First-principles data

With HSE06 ΔSCF on r2SCAN geometries, we obtain for F on O's site in tetragonal SrTiO3 (I4/mcm) (charge +1, on the O site with 2 Ti at 1.96 Å and 4 Sr at 2.67 to 2.85 Å, atom: Sr with 11 O at 2.66 to 2.86 Å and 1 F at 2.67 Å, 2.7 Å from the defect) (remark: such values missed their lab check, which had only other elements) a Sr 3d core-level shift relative to the perfect crystal of 0.13 eV.